{"formula": "dissociative electron capture by gaseous TiOBr2 to give TiOBr + Br⁻", "xc": "ωB97M-V//ωB97X-D3(BJ)", "remark": "not checked against measurements; unsure, as CCSD(T) disagrees", "thermodynamic threshold (T = 0 K) [eV]": 0.37}
{"formula": "Pca2_1 ZrO2 (100) slab in vacuum (6 cation layers)", "case": "polar c axis, optimized in-plane lattice constants, as-cut surface areas used, unpassivated", "xc": "one-shot HSE06 on r2SCAN+rVV10 orbitals and geometries", "remark": "not checked against measurements", "energy of the uncleaved crystal above the bulk monoclinic phase (space group P21/c) [meV per cation]": 62.4}
{"formula": "α-quartz SiO2", "sg": "P3221", "case": "interstitial Si, charge +2, C1 symmetry", "xc": "RPBE at r2SCAN's lattice", "remark": "further local modes may be missing", "smallest bond length r(Si–O) at the defect centre [Å]": 1.637}
{"formula": "Ru(0001) (clean surface)", "case": "surface Ru atom (bonded to 9 Ru, and to Si of the adsorbate; level with the adsorbate-free surface's top heavy atom) beside the adsorbed product of the step SiH3(NiPr2) → SiH3* + NiPr2*, surface coverage 0.99 nm⁻²", "xc": "r2SCAN on r2SCAN+rVV10 geometries", "remark": "the product may have lower forms", "ground-state Bader charge of Ru [e]": -0.30, "Bader atomic charge q(Ru) in the core-hole final state, hole charge counted [e]": -0.57}
{"formula": "capture of a free electron by vapor-phase NbO(OH)3 with dissociation to NbO(OH)2⁻ + OH", "xc": "B2GP-PLYP-D3(BJ)//ωB97X-D3(BJ)", "remark": "not checked against measurements", "thermodynamic threshold (T = 0 K) [eV]": 4.19}
{"formula": "Al-for-Si substitution in the W(110)/a-SiO2/W(110) stack (excess O: 1.8 nm⁻²)", "case": "in a-SiO2, 3.0 Å from the outermost atomic plane of the electrode at interface 1, coordinated by 4 O, 8.8×10¹³ cm⁻²", "xc": "PBEsol", "remark": "one site in one model; includes another atom's leaving its site; includes a wider rearrangement of the stack; not checked against measurements", "formation energy at the electrode's Fermi level (against fcc Al and Si) [eV]": -2.09}
{"formula": "Mg solutes at the coherent Σ3 (112) twin, tilt axis [1-10], in bcc Mo", "case": "substitutional (Mo replaced), solute loading 8.22 atoms per nm²", "xc": "r2SCAN", "remark": "the solute's site lies off the boundary plane; the solute changed the boundary's structure", "minimum Mg-Mg distance [Å]": 2.73, "shortest Mg–Mo interatomic distance [Å]": 2.75, "Bader charge of the Mg solute [e]": 1.53, "additional expansion perpendicular to the boundary plane vs. the clean boundary [Å]": 0.10}
{"formula": "wz-GaN with a cation-site Sb concentration of 25%", "case": "zero stress, one Ga36Sb12N48 special quasirandom structure (SQS)", "xc": "LDA", "remark": "not checked against measurements; the gap is narrow, which makes responses unsure", "static dielectric constant perpendicular to c at fixed strain": 23.10, "clamped static relative permittivity along the c axis": 20.25}